First-principles data

| formula | functional | net change in energy since the start [eV] |
|---|---|---|
| (001)-oriented silicon surface with 2 Sn and 2 H as extra atoms (structure no. 242480) | PBEsol | -0.63 |